Calculated properties

KSrMn3As3 in P4/nmm was studied in DFT (r2SCAN), where its E_form equals -0.82 eV per atom.
Within r²SCAN+U, Na3Mn2O5 in P1, No. 1 is found to have an E_form of -1.93 eV per atom.
Within DFT (r2SCAN), UZr2TaC4 in R3m, No. 160 is found to have an E_form of -0.77 eV per atom.
Within DFT-PBEsol, Pt2Be in Cmcm, No. 63 is found to have an E_form of -0.49 eV per atom.
CsCuZnF6 in Imma, No. 74 was studied in DFT-PBE, where its E_form equals -2.07 eV per atom.
Within DFT (r2SCAN), Eu2HClF2 in P-3m1 is found to have an E_form of -2.88 eV per atom.
KNa2BO3 in Pmmn, No. 59 was studied in DFT (r2SCAN), where its E_form equals -2.09 eV per atom.
Y5CAs3 in P6_3/mcm, No. 193 was studied in DFT (r2SCAN), where its E_form equals -1.24 eV per atom.
Within hybrid DFT (HSE06), MgGa2Se4 in I-4 is found to have an E_form of -0.93 eV per atom.
Within r²SCAN+U, LiAlVO4 in Imma, No. 74 is found to have an E_form of -2.77 eV per atom.
LiLaIr2H6 in Fm-3m was studied in DFT (r2SCAN), where its E_form equals -0.46 eV per atom.
Mn5Co8Ge3 in Pm-3m, No. 221 was studied in DFT (r2SCAN), where its E_form equals -0.23 eV per atom.
Within DFT-PBE, Fe3C-type Pt3Si is found to have an E_form of -0.51 eV per atom. In experiments on Pt3Si (phase not stated), the formation enthalpy is -210.9 kJ/mol.
Within r²SCAN+rVV10, Cs2SiS3 in C2/m, No. 12 is found to have an E_form of -1.35 eV per atom.
Within DFT (r2SCAN), FeCo2PdN in P4/mmm, No. 123 is found to have an E_form of -0.10 eV per atom.
Within r²SCAN+U, Co2TaWO8 in P2, No. 3 is found to have an E_form of -2.13 eV per atom.
Within DFT (r2SCAN), BaCu2Ge2 in I4/mmm, No. 139 is found to have an E_form of -0.34 eV per atom.
Within r²SCAN+rVV10, FeSbO3 in Pcca, No. 54 is found to have an E_form of -1.54 eV per atom.
NaNpO4 in C2/m, No. 12 was studied in DFT (r2SCAN), where its E_form equals -2.54 eV per atom.
Within DFT (r2SCAN), KCu3NiO6 in R-3m, No. 166 is found to have an E_form of -0.93 eV per atom.
Within DFT-PBE, Li2GeTeO6 in R3, No. 146 is found to have an E_form of -1.49 eV per atom.
Within hybrid DFT (HSE06), CsSc(SeO4)2 in P-3m1, No. 164 is found to have an E_form of -1.58 eV per atom.
LaTaO4 in P2/c, No. 13 was studied in DFT-PBE, where its E_form equals -3.23 eV per atom.
Within DFT (r2SCAN), ordered Cs0.2K0.8Br in Pmma, No. 51 is found to have an E_form of -1.93 eV per atom.